First-principles data

crystal, symmetry, case, theory, work function [eV], lab value
Pt1 Ra1 Si1 (0001), "P-6m2, hexagonal", -, r2SCAN, 1.6, -
As2 Lu1 Os2 (103), "I4/mmm, tetragonal", -, r²SCAN+rVV10, 4.5, -
Co1 Dy1 Si1 (201), "Pnma, orthorhombic", -, r2SCAN, 3.7, -
BaPt2, Fd-3m, (111) surface, r2SCAN, 2.4, -
Ta2B, I4/mcm, (112) surface, r2SCAN, 3.4, -
Ir1 Ti2 (103), "I4/mmm, tetragonal", -, PBE, 4.4, -
C2 Rh1 Th2 (110), "I4/mmm, tetragonal", -, r2SCAN, 3.2, -
Pa3 Sc1 (211), "Pm-3m, cubic", -, PBE, 3.4, -
A15 Mo3Sn, Pm-3n, (110) surface, r2SCAN, 4.5, -
B6 Y1 (111), "Pm-3m, cubic", -, PBE, 4.2, B6 Y1 (Pm-3m): work function = 2.22 eV (thermionic emission)
C16 Zr2Ni (211), -, NSP calculation, r2SCAN, 3.9, -
K1 Ni2 P2 (001), "I4/mmm, tetragonal", NSP calculation, PBE, 1.0, -